Formula & Symmetry & Theory & Formation enthalpy [eV atom⁻¹] \\
\hline
Si4CGe3 & P-4m2 & PET-OMat-S (machine-learned potential) & 0.23 \\
Pt₄Zn & I4/m & optB86b-vdW & -0.22 \\
Pb5Si2C & P3m1 & DFT-HSE06 & 0.62 \\
Cu₂SnSb & R3̄m & MS-PBEl & 0.14 \\